crystal	space group	system	theory	remark	result	observed
Rh₃La₂MgGe₄	P4̄m2	neutral V_Rh (5-fold site), 30-atom supercell, referenced to the pure elements	r²SCAN+SOC	doubtful: it includes the strain energy of another functional's geometry	formation energy 1.7 eV	-
V₂PtSe₆	C2/m	-	r²SCAN+D3(BJ)	-	electronic DOS in a window of about ±0.4 eV centered on the Fermi energy 0.405 states/eV per atom; spin polarisation near the Fermi level 56.26 %; maximum local spin moment 1.356 μB	-
FeCs₃Br₅	I4/mcm	-	SOGGA	-	maximum local spin moment 3.369 μB	-
PtTe	P4₂/mmc	-	LDA	-	calculated bandgap 0.0 eV	PtTe (orthorhombic): band gap = 0 eV (a metal, no gap)
ZnAu₄Sr₂Ge₃	P4̄m2	neutral V_Au (site 3 of 3), 30-atom supercell, referenced to the pure elements	PBEsol	-	formation energy 1.4 eV	-
In₂Ba₃O₄S₂ (101)	I4/mmm	4.2 Å thick	HSE06	-	calculated bandgap 2.1 eV	-
Zn₆Ti₂Sc (101̄0)	P6/mmm	6.4 Å thick	rev-vdW-DF2	doubtful: it includes the strain energy of another functional's geometry	surface energy per unit area 1.7 J m⁻²	-
CuKCl₂	-	(11-20) film, thickness ≈ 10 Å, indices referred to the ordered cell, Na substituted for the outermost K	LDA	-	calculated lowest direct band-gap energy E_dir 2.970 eV	-
Ge₃C₂	Imm2	-	PBEsol	-	volume 14 Å³/atom	-
D03 Fe₃Ge	-	Co_Fe (next to 4 Fe and 4 Ge), 1/24 substitution	PBEsol	-	substitution energy E_sub -0.2 eV	-
Al₂MoTi (010)	Imm2	8.4 Å thick	HSE06	-	calculated bandgap 0.0 eV	-
Ga₂Mo₃VC₂	P3m1	neutral C_Ga (next to 6 Ga and 6 Mo), calculated in a cell of 32 atoms	r2SCAN	-	electronic DOS in a window of about ±0.4 eV centered on the Fermi energy 0.540 states/eV per atom	-
MoW₃Nb (010)	Fmm2	4.5 Å thick	rev-vdW-DF2	-	electronic DOS in a window of about ±0.2 eV centered on the Fermi energy 1.009 states/eV per atom	-
WMo2Ru3	P-6m2	(11-20) surface, 6.9 Å film	r2SCAN	-	work function φ 4.2 eV	-
ZnBa₂O₃	C2/c	Pt_Zn, 1/4 substitution	HSE06	-	unit-cell parameter a 5.795 angstrom; lattice parameter b 11.47 angstrom; c-axis length 12.74 angstrom; average bond length at the dopant site (4 nearest neighbors) 2.076 angstrom; relative change in volume per atom 0.807 %	-
InSbSe	Pm	sheet, 4 layers	r²SCAN+rVV10	doubtful	electron affinity (EA) 3.6 eV	-
CrAl	Fd-3m	Mn substituting for Cr, 1 in 16	mBEEF	doubtful: the moment doesn't fit the electron count, so bands are partly filled on this k-mesh	total spin moment per cell 0.823 μB; maximum local spin moment 3.388 μB	-
Ba2HfO4	I4/mmm	-	ωB97X	-	calculated bandgap 9.7 eV	-
Au₄GeBi₂ (010)	P2₁/m	9.2 Å thick	WC	-	electronic DOS in a window of about ±0.2 eV centered on the Fermi energy 0.389 states/eV per atom	-
Bi₂HgSn₂	P4/mbm	-	r²SCAN+SOC	-	formation energy from the elements 0.2 eV atom⁻¹	-
Ag₃BaSb₂	C2/m	-	MACE-MPA-0 (machine-learned potential)	-	formation energy from the elements -0.4 eV atom⁻¹	-
SnTiSSe₃	Pm	sheet, 2-layer	r2SCAN	-	electronic DOS in a window of about ±0.2 eV centered on the Fermi energy 0.188 states/eV per atom	-
rock salt PbSe	Fm3̄m	Pd_Pb, 1/16 substitution	r2SCAN	-	unit-cell parameter a 6.117 angstrom; average bond length at the dopant site (6 nearest neighbors) 2.866 angstrom; relative change in volume per atom -3.145 %	-
ordered SrZr₀.₅Ti₀.₅O₃	C2/m	neutral Ti_Zr, calculated in a cell of 40 atoms	LDA	-	calculated max. energy gap near EF 2.164 eV; calculated HOMO-LUMO energy gap ΔEHL 2.164 eV	-
anti-CdI2-type Ti₂O	-	P_O, 1/9 substitution	PBEsol	-	electronic DOS in a window of about ±0.4 eV centered on the Fermi energy 0.532 states/eV per atom	-
Al₇AgCa₂	C222	Sn_Al (site 4 of 5), 1/21 substitution	r2SCAN	-	electronic DOS in a window of about ±0.4 eV centered on the Fermi energy 0.253 states/eV per atom	-
Al₂CoIr₂MnTi₂	P4̄m2	Re_Mn, 1/4 substitution	BEEF-vdW	doubtful	electronic DOS in a window of about ±0.4 eV centered on the Fermi energy 0.461 states/eV per atom; spin polarisation near the Fermi level 50.27 %; total spin moment per cell 0.280 μB; maximum local spin moment 0.820 μB	-
Zn₆S₂SeTe₃	Cm	-	r2SCAN	-	effective mass of electrons 0.15 m_e	-
NiPtCo₂ (100)	I4/mmm	3.6 Å thick	HSE12s	doubtful: the cells may be in different spin or electronic states, so their differences needn't come from the stated change	electronic DOS in a window of about ±0.2 eV centered on the Fermi energy 0.255 states/eV per atom; spin polarisation near the Fermi level -11.24 %; maximum local spin moment 2.572 μB	-
B2 MnPd	Pm-3m	Cd substituting for Pd, 1 in 16	PBEsol	not the ground state	electronic DOS in a window of about ±0.4 eV centered on the Fermi energy 0.586 states/eV per atom; spin polarisation near the Fermi level -44.70 %; total spin moment per cell 69.73 μB; maximum local spin moment 3.973 μB	-
PtLi₂Na₂O₄	Cm	-	r²SCAN+rVV10	doubtful: the cell and its end members may not have kept one structure	ΔH_mix relative to Li₄PtO₄ (I4/m) and Na₄PtO₄ (I4/m) 49.14 meV atom⁻¹	-
SnRh₅YP₂	P4/mmm	neutral Rh_Sn, calculated in a cell of 36 atoms	r2SCAN	-	electronic DOS in a window of about ±0.4 eV centered on the Fermi energy 0.603 states/eV per atom	-